DFT results

With r2SCAN, we obtain for the CaCr2Al20 (100) surface (Fd-3m) (4 Al termination above Al) a work function of 4.33 eV.
Calculations on the (11-20) surface of Fe7Al2 (P-3m1) (ending in Fe7Al2 over Fe7Al2) with r2SCAN yield a work function of 4.73 eV.
With r2SCAN, we obtain for the La2Cu2In (100) surface (P4/mbm) (La termination above Cu) a work function of 2.67 eV.
Calculations on the FeCo2Ge2 (100) surface (Pmma) (FeCo termination above CoGe2) with r2SCAN yield a work function of 3.75 eV.
With r2SCAN, we obtain for the Zr8C2N3 (001) surface (C2/m) (2 Zr termination above C2N) a work function of 2.93 eV.
Calculations on the MgPt5As (100) surface (P4/mmm) (MgPt2 termination above Pt3As) with r2SCAN yield a work function of 4.59 eV.
With r2SCAN, we obtain for the EuSn (001) surface (Cmcm) (a half layer of EuSn termination above EuSn) a work function of 3.27 eV.
Calculations on the SmAu3Al7 (0001) surface (R-3c) (Sm termination above 3 Al) with r2SCAN yield a work function of 3.45 eV.